[BEEF-vdW] TiNiPt5 (P4/mmm): near-Fermi-level density of states (DOS, window half-width ≈ 0.2 eV) = 1.438 states/eV per atom, spin polarisation in the vicinity of the Fermi level = -24.54 %, largest on-site spin moment = 0.717 μ_B
[LDA] Zn3Au4Sn (Im-3m): near-Fermi-level density of states (DOS, window half-width ≈ 0.2 eV) = 0.297 states/eV per atom
[r2SCAN] Co3Si (Pm-3m), +0.75% equibiaxial strain in (111): near-Fermi-level density of states (DOS, window half-width ≈ 0.2 eV) = 0.771 states/eV per atom, ⟨v_F⟩ = 3.460 10⁵ m/s, spin polarisation in the vicinity of the Fermi level = -44.72 %, largest on-site spin moment = 1.602 μ_B, total energy per atom referenced to zero strain = 1.487 meV/atom, mean biaxial stress (tension positive) = 3.033 GPa
[rSCAN] IrAlO4 (Cmmm): near-Fermi-level density of states (DOS, window half-width ≈ 0.2 eV) = 0.401 states/eV per atom
[PBEsol] HfNb3CN3 (Pm-3m): near-Fermi-level density of states (DOS, window half-width ≈ 0.2 eV) = 0.456 states/eV per atom, Voigt–Reuss–Hill shear modulus = 170.8 GPa, Hill Young's modulus E_H = 435.2 GPa, elastic modulus C11 = 670.9 GPa, elastic modulus C12 = 145.1 GPa, elastic modulus C44 = 127.2 GPa
[HSE06] LaYZn2In2 (P-3m1): near-Fermi-level density of states (DOS, window half-width ≈ 0.2 eV) = 0.442 states/eV per atom
[PBEsol] LiSi2As3 (Imm2), keeping the LiSi2P3 lattice: near-Fermi-level density of states (DOS, window half-width ≈ 0.2 eV) = 0.068 states/eV per atom
[HSEsol] CsCl-type PdAl: near-Fermi-level density of states (DOS, window half-width ≈ 0.2 eV) = 0.255 states/eV per atom, ⟨v_F⟩ = 12.78 10⁵ m/s
[HSE06] V5Mo3 (Pmm2), keeping the Ti5Mo3 lattice: near-Fermi-level density of states (DOS, window half-width ≈ 0.2 eV) = 1.074 states/eV per atom
[PBEsol] Nb2Pd (P4/nmm), keeping the V2Pd lattice: near-Fermi-level density of states (DOS, window half-width ≈ 0.2 eV) = 0.705 states/eV per atom, polarization-averaged intraband plasma energy = 6.020 eV, bare in-plane plasma frequency ω_p,ab = 6.295 eV, unscreened plasma frequency along c = 5.428 eV, mean ρ_0 × λ over crystal directions = 7.526 10⁻¹⁶ Ω m², basal-plane resistivity scaling figure of merit (ρ_0λ) = 6.769 10⁻¹⁶ Ω m²
[r2SCAN+SOC] GaGeAs (R-3m), keeping the GaGeSb lattice: near-Fermi-level density of states (DOS, window half-width ≈ 0.2 eV) = 0.035 states/eV per atom
[M06-SX] ordered Sn0.5Ge1.5C (P3m1), under 5 GPa: near-Fermi-level density of states (DOS, window half-width ≈ 0.2 eV) = 0.106 states/eV per atom
[HSE06] ScPt2Zn (I4/mmm), [100] axis strained by -2.25%, remaining dimensions unchanged: near-Fermi-level density of states (DOS, window half-width ≈ 0.2 eV) = 0.237 states/eV per atom, ⟨v_F⟩ = 9.051 10⁵ m/s, total energy per atom referenced to zero strain = 6.140 meV/atom, stress along the uniaxial loading direction (positive for tension) = -5.701 GPa
[HSE06] HfAsBi (P4/nmm): near-Fermi-level density of states (DOS, window half-width ≈ 0.2 eV) = 0.117 states/eV per atom
[PBEsol] PdAg (Pmmn): near-Fermi-level density of states (DOS, window half-width ≈ 0.2 eV) = 0.609 states/eV per atom, Voigt–Reuss–Hill shear modulus = 50.58 GPa, Hill Young's modulus E_H = 137.1 GPa, Poisson's ratio (Voigt–Reuss–Hill average) = 0.355, longitudinal wave velocity of the polycrystalline aggregate = 4.431 km s⁻¹, v_t (polycrystal) = 2.101 km s⁻¹
[LDA] Ti2PtN (R-3m), keeping the Ti2RhN lattice: near-Fermi-level density of states (DOS, window half-width ≈ 0.2 eV) = 0.578 states/eV per atom, ⟨v_F⟩ = 3.377 10⁵ m/s